Crystal & Space group & experiment & Theory & Result \\
\hline
monoclinic K$_2$(OH)Br & #11 & - & G0W0 with spin-orbit coupling & calculated band-gap energy 6.81 eV \\
TaPdPt2 & I4/mmm & - & r2SCAN & mass density 18.26 g/cm³; formation energy ΔE$_{cp}$ relative to the most competing phases -34 meV atom⁻¹; cohesive energy (E$_{coh}$) 6.55 eV per atom; D(E$_F$) 0.35 per eV per atom \\
orthorhombic Hf$_3$ZnN & #63 & - & r2SCAN+rVV10, for the best-conducting or the mean polarisation & lowest plasmon excitation energy (polarization-averaged or polarized along the best-conducting direction) 16.96 eV \\
hexagonal CaCuP & #194 & - & r2SCAN+rVV10, for the best-conducting or the mean polarisation & photon energy at which the imaginary part of the interband dielectric function reaches 1 (highest-conductivity polarization or polarization average) 1.80 eV \\
orthorhombic TlNbOF$_4$ & #57 & - & r2SCAN+rVV10 & atomic volume 15.7 Å³/atom \\
Cs2HfCl6 & Fm-3m & density 3.9 g/cm³ (single crystal) & r2SCAN+rVV10 & mass density 4.00 g/cm³; formation energy ΔE$_{cp}$ relative to the most competing phases -76 meV atom⁻¹; cohesive energy (E$_{coh}$) 4.20 eV per atom \\
CoAl2 & Fm-3m & - & linear response in PBEsol & electron-phonon interaction constant λ 0.37 \\
orthorhombic Y$_2$MgNi$_2$ & #65 & - & PBE & heat of formation -0.38 eV per atom \\
rhombohedral KBi$_2$VO$_6$ & #146 & - & r2SCAN & mass density 6.55 g/cm³; formation energy ΔE$_{cp}$ relative to the most competing phases 149 meV atom⁻¹; cohesive energy (E$_{coh}$) 4.52 eV per atom \\
RbAuBr3 & C2/m & - & r2SCAN+rVV10 & calculated band-gap energy 0.42 eV \\
tetragonal LiBaCl$_3$ & #140 & - & HSE06 & calculated band-gap energy 5.78 eV \\
cubic ZrP & #225 & - & PBEsol, fully quasi-harmonic & direction-averaged CLTE (PBEsol, full QHA, T = 300 K) 8.9 ppm/K \\